Calculated properties

According to r2SCAN+rVV10, monoclinic Ge3O4 [P2_1/c, #14] (remark: doubtful) has an a of 7.501 angstrom. According to r2SCAN, Ca2Ge [Fm-3m] has an a of 7.172 angstrom, a density of 2.751 g/cm^3 and an average nearest-neighbor distance of 3.106 angstrom. At the r2SCAN level, rhombohedral BaLa2Co intermetallic [R3m, #160] shows an a of 4.151 angstrom, a lattice constant c of 29.98 angstrom, a density of 5.278 g/cm^3 and an average nearest-neighbor distance of 3.123 angstrom. Measurements on unstrained Zr2InN (MAX phase, P63/mmc) find a = 3.27, c = 14.83 Å. Measurements on unstrained Zr2InN (hexagonal, P63/mmc) find a density of 7.53 g/cm³ (X-ray density). According to r2SCAN, Zr2InN MAX phase (+1.5% [0001] uniaxial strain) has an a of 3.278 angstrom, a lattice constant c of 15.12 angstrom, a density of 7.347 g/cm^3, an average nearest-neighbor distance of 2.494 angstrom, a minimum distance from In to its nearest neighbors of 3.148 angstrom and a longest In–X distance (X = first-shell neighbor) of 3.278 angstrom.